DFT results

HSE run on Bi4Se2S3Te in Cm, No. 8 (remark: doubtful: it includes the strain energy of another functional's geometry) finished: mixing enthalpy with respect to C2/m Bi4Se5Te and C2/m Bi4S5Te = 2.409 meV/atom
revTPSS run on Bi4SeS4Te in Cm (remark: doubtful: it includes the strain energy of another functional's geometry) finished: mixing enthalpy with respect to C2/m Bi4Se5Te and C2/m Bi4S5Te = 2.166 meV/atom